{"formula": "TaNbP2", "sg": "Imm2", "case": "+2% biaxial strain in the (100) plane", "xc": "PBEsol", "total energy per atom referenced to zero strain [meV per atom]": 12.49, "avg. in-plane stress (+ = tension) [GPa]": 6.278}
{"formula": "TaNb4P5", "sg": "P-6m2", "case": "-2% biaxial strain in the (0001) plane", "xc": "PET-MAD-S 1.6 (machine-learned potential)", "total energy per atom referenced to zero strain [meV per atom]": 11.14, "avg. in-plane stress (+ = tension) [GPa]": -5.726}
{"formula": "DyFeCo4", "sg": "P-6m2", "case": "+0.5% biaxial strain in the (0001) plane", "xc": "SevenNet-l3i5 (machine-learned potential)", "total energy per atom referenced to zero strain [meV per atom]": 0.405, "avg. in-plane stress (+ = tension) [GPa]": 0.930}
{"formula": "SnSi₅", "sg": "P3m1, trigonal", "case": "(0001)-plane biaxial strain: +1%", "xc": "GFN1-xTB (tight binding)", "total energy per atom referenced to zero strain [meV per atom]": 2.122, "avg. in-plane stress (+ = tension) [GPa]": 1.453}
{"formula": "InGa₅N₆", "sg": "Cm, monoclinic", "case": "uniaxially strained by +1% along [001]", "xc": "PET-OMAD-S (machine-learned potential)", "total energy per atom referenced to zero strain [meV per atom]": 1.092, "uniaxial stress (tension positive) [GPa]": 2.886}
{"formula": "Sc3Al2N5", "sg": "C2/m", "case": "+3% biaxial strain in the (100) plane, other dimensions held", "xc": "PET-OMAD-S (machine-learned potential)", "total energy per atom referenced to zero strain [meV per atom]": 27.58, "avg. in-plane stress (+ = tension) [GPa]": 13.60}
{"formula": "orthorhombic magnesium germanium nitride", "case": "(100)-plane biaxial strain: +3%", "xc": "optB88-vdW", "total energy per atom referenced to zero strain [meV per atom]": 18.64, "avg. in-plane stress (+ = tension) [GPa]": 8.058}
{"formula": "zinc-blende cadmium monosulfide", "sg": "F-43m, cubic", "case": "(001)-plane biaxial strain: +2%", "xc": "Stillinger-Weber (force field)", "total energy per atom referenced to zero strain [meV per atom]": 7.103, "avg. in-plane stress (+ = tension) [GPa]": 2.230}
{"formula": "lanthanum lutetium oxide", "sg": "C2/m, monoclinic", "case": "uniaxially strained by -0.75% along [010]", "xc": "MACE-MPA-0 (machine-learned potential)", "total energy per atom referenced to zero strain [meV per atom]": 0.239, "uniaxial stress (tension positive) [GPa]": -0.679}
{"formula": "BaGdSi₄", "sg": "Immm, orthorhombic", "case": "(010)-plane biaxial strain: +2%", "xc": "SevenNet-0 (machine-learned potential)", "total energy per atom referenced to zero strain [meV per atom]": 4.130, "avg. in-plane stress (+ = tension) [GPa]": 1.415}
{"formula": "Ru4RhCo3", "sg": "Pmm2", "case": "+2% biaxial strain in the (001) plane, other dimensions held", "xc": "SevenNet-l3i5 (machine-learned potential)", "total energy per atom referenced to zero strain [meV per atom]": 18.24, "avg. in-plane stress (+ = tension) [GPa]": 10.66}
{"formula": "Zn₂SSe", "sg": "P3m1, trigonal", "case": "under uniaxial strain of +1.5% in the [11-20] direction, other dimensions fixed", "xc": "Stillinger-Weber (force field)", "total energy per atom referenced to zero strain [meV per atom]": 1.736, "uniaxial stress (tension positive) [GPa]": 1.702}
{"formula": "Ag2CuSn", "sg": "Pmm2", "case": "+3% biaxial strain in the (010) plane", "xc": "PET-OMAD-S (machine-learned potential)", "total energy per atom referenced to zero strain [meV per atom]": 10.86, "avg. in-plane stress (+ = tension) [GPa]": 3.338}
{"formula": "MgZnO₂", "sg": "R-3m, rhombohedral", "case": "uniaxially strained by -2% along [1-100]", "xc": "PBEsol", "total energy per atom referenced to zero strain [meV per atom]": 3.152, "uniaxial stress (tension positive) [GPa]": -5.142}
{"formula": "Sb4Se3Te3", "sg": "Pm", "case": "-1% uniaxial strain along [100]", "xc": "PBE+D3(BJ)", "total energy per atom referenced to zero strain [meV per atom]": 0.344, "uniaxial stress (tension positive) [GPa]": -0.366}
{"formula": "PdNiGe₂", "sg": "Pmn2₁, orthorhombic", "case": "under uniaxial strain of +4.5% in the [001] direction, other dimensions fixed", "xc": "MACE-MPA-0 (machine-learned potential)", "total energy per atom referenced to zero strain [meV per atom]": 13.47, "uniaxial stress (tension positive) [GPa]": 5.988}